- In₂AlP₂As (P3m1): GGA-PBEsol shear sound speed (polycrystalline) 2.774 km s⁻¹, Debye temperature from elastic constants 317.0 K
- Cu₂TaNbO₆ (C2/m): MACE-MPA-0 (machine-learned potential) shear sound speed (polycrystalline) 2.043 km s⁻¹, Debye temperature from elastic constants 278.5 K
- TlInPd2F6 (Fm-3m): SevenNet-0 (machine-learned potential) shear sound speed (polycrystalline) 1.207 km s⁻¹, Debye temperature from elastic constants 161.4 K
- SnSi3O8 (Pmmm): r²SCAN shear sound speed (polycrystalline) 5.715 km s⁻¹, Debye temperature from elastic constants 910.9 K
- Ga₅N₂P₃ (Imm2): GGA-PBEsol shear sound speed (polycrystalline) 3.634 km s⁻¹, Debye temperature from elastic constants 475.0 K
- Ir₂As₂TeSe (P2₁): PET-OMat-S (machine-learned potential) shear sound speed (polycrystalline) 2.882 km s⁻¹, Debye temperature from elastic constants 355.0 K
- Cd4S3Te (Cm): GGA-PBEsol shear sound speed (polycrystalline) 1.733 km s⁻¹, Debye temperature from elastic constants 194.2 K
- CsRb₃AuI₂Cl (Pm): SevenNet-l3i5+D3(BJ) (machine-learned potential) shear sound speed (polycrystalline) 1.096 km s⁻¹, Debye temperature from elastic constants 103.0 K